{"formula": "amorphous InGaO_x (In/Ga = 3/1)", "case": "In atom (bonded to 5 O; to 6 O without the defect; 3.02 Å from the defect) at an O vacancy (charge 0; the missing O was bonded to 4 In; nearest metals In at 1.9 Å, In at 2.1 Å, In at 2.3 Å, In at 3.0 Å and Ga at 3.2 Å)", "xc": "LAK on r²SCAN geometries", "remark": "such values missed their lab check, which had only other elements; a learned potential made the glass; it may ionize in a larger cell", "¹¹⁵In quadrupolar coupling constant C_Q [MHz]": -303}
{"formula": "gas-phase reaction Sc(iPr-fmd)3 → Sc(iPr-fmd)2 + iPr-fmd", "case": "iPr-fmd: N,N'-diisopropylformamidinato", "xc": "a collision-limit estimate on PBE0-D3(BJ)", "remark": "not checked against measurements", "log10 of the upper limit to the high-pressure-limit rate constant (s⁻¹) at 200 °C": -27.6, "log10 of the upper limit to the high-pressure-limit rate constant (s⁻¹) at 300 °C": -18.7, "log10 of the upper limit to the high-pressure-limit rate constant (s⁻¹) at 400 °C": -12.5}
{"formula": "low-density amorphous InGaZnO₄ (5.53 g/cm³)", "case": "Zn atom (neighbours O at 1.82, 1.93 and 2.02 Å; nearest metal Zn at 2.54 Å; 3.91 Å from the defect) at an O vacancy holding one H (charge 0; as H on metal; the missing O was bonded to 3 In and 1 Ga; nearest metals Ga at 1.9 Å, In at 2.6 Å, In at 2.6 Å, In at 3.2 Å and Ga at 3.2 Å)", "xc": "HSE06 on r²SCAN geometries", "remark": "not checked against measurements; a learned potential made the glass; the isotropic part lacks core polarization; this form is never the stable one in HSE06", "⁶⁷Zn isotropic hf coupling [MHz]": 118, "smallest-magnitude principal value of the ⁶⁷Zn hyperfine tensor [MHz]": 105, "intermediate-magnitude principal value of the ⁶⁷Zn hyperfine tensor [MHz]": 107, "principal ⁶⁷Zn HFCC (largest in magnitude) [MHz]": 142}
{"formula": "gas-phase dissociation Mo(NtBu)H2 → MoH2 + NtBu", "xc": "CCSD(T)//ωB97X-D3(BJ)", "remark": "not checked against measurements; some of this molecule's thresholds have a large triples correction", "BDE at 0 K [eV]": 4.75}
{"formula": "gaseous Ba(NMe2)2", "xc": "PBE0-D3(BJ)", "dipole moment [D]": 5.47, "HOMO level [eV]": -4.59, "calculated E_LUMO − E_HOMO [eV]": 3.42, "zero-point vibrational correction [kJ/mol]": 415.5, "standard-state entropy at 298 K [J/(mol K)]": 446, "harmonic wavenumber of the most intense infrared absorption [cm⁻¹]": 2905}
{"formula": "gas-phase dissociative electron attachment e⁻ + Ru(allyl)Cl(CO)3 → Ru(allyl)(CO)3 + Cl⁻", "xc": "r²SCAN-D4//ωB97X-D3(BJ)", "remark": "not checked against measurements", "thermochemical threshold at 0 K [eV]": -0.15}
{"formula": "bare Mo(110)", "case": "Si atom (bonded to 2 N and 2 C) of intact adsorbed SiMe2(NMe2)2, coverage 0.89 per nm²", "xc": "r²SCAN on r²SCAN+rVV10 geometries", "remark": "at best metastable, as a reacted form is lower; the hole is probably overscreened in this small cell", "net Bader charge of the core-ionized silicon atom, core-hole charge included [e]": 2.24, "change in adsorbate Bader electron population from the ground state to the core-hole state (overestimates electron transfer)": 0.52}
{"formula": "NiAl", "sg": "Pm3̄m, #221", "case": "Sn_Al defect", "xc": "RPBE + defect scattering theory", "remark": "not checked against measurements", "specific residual resistivity (dilute limit) [μΩ cm per at.%]": 0.714}
{"formula": "a-SiO₂ (normal density, bond-switching model)", "case": "one NH3 molecule", "xc": "transition-state theory on r²SCAN+rVV10", "remark": "not checked against measurements; the glass is a bond-switching model; uncertain by an order of magnitude or more; a real film may be far more permeable; in some cells a lower path may be missing", "base-10 logarithm of the dilute-gas permeability P in mol/(m s Pa) at 200 °C, median across 5 cells": -20.8, "base-10 logarithm of the dilute-gas permeability P in mol/(m s Pa) at 400 °C, median across 5 cells": -19.2, "base-10 logarithm of the dilute-gas permeability P in mol/(m s Pa) at 900 °C, median across 5 cells": -17.7}
{"formula": "reaction dmpd* → CH3C(CH)CHC(CH2)CH3* + H* on Ru(0001)", "case": "dmpd: 2,4-dimethylpentadienyl", "xc": "rev-vdW-DF2", "remark": "this method missed its lab check", "forward barrier Ea,fwd, referenced to the adsorbed reactant [eV]": 0.32}
{"formula": "TiAlN2", "sg": "I41/amd", "case": "H migration by the interstitial mechanism", "xc": "r²SCAN+rVV10 on rescaled r²SCAN geometries", "remark": "not checked against measurements", "Em (3D diffusion, without ZPE) [eV]": 0.49, "ZPE-corrected 3D migration barrier (ZPE from r2SCAN) [eV]": 0.40}
{"formula": "CaGa", "sg": "Cmcm", "case": "r2SCAN structure, axes a < c < b", "xc": "PBEsol", "remark": "the lattice has imaginary phonons at 295 K in one or more functionals", "areal ballistic conductance for transport normal to the (001) plane [×10¹⁵ S/m²]": 0.316, "areal ballistic conductance for transport normal to the (100) plane [×10¹⁵ S/m²]": 0.613, "areal ballistic conductance for transport normal to the (010) plane [×10¹⁵ S/m²]": 0.230, "areal ballistic conductance for transport normal to the (110) plane [×10¹⁵ S/m²]": 0.593, "areal ballistic conductance for transport normal to the (101) plane [×10¹⁵ S/m²]": 0.503, "areal ballistic conductance for transport normal to the (011) plane [×10¹⁵ S/m²]": 0.324}